First-principles data

Compound; System; Method; Remark; Result
gaseous GeH2Et2; name: diethylgermane; G0W0@ωB97X-D3(BJ)//ωB97X-D3(BJ); not checked against measurements; "binding energy of occupied level 10 (counted from the highest, with levels of like energy grouped) 20.3 eV; binding energy of occupied level 11 (counted from the highest, with levels of like energy grouped) 20.6 eV; binding energy of occupied level 12 (counted from the highest, with levels of like energy grouped) 24.1 eV"
gaseous BMe3(NCMe); name: (acetonitrile)trimethylboron; G0W0@ωB97X-D3(BJ)//ωB97X-D3(BJ); not checked against measurements; "binding energy of occupied level 10 (counted from the highest, with levels of like energy grouped) 20.8 eV; binding energy of occupied level 11 (counted from the highest, with levels of like energy grouped) 22.2 eV; binding energy of occupied level 12 (counted from the highest, with levels of like energy grouped) 26.0 eV; binding energy of occupied level 13 (counted from the highest, with levels of like energy grouped) 30.4 eV"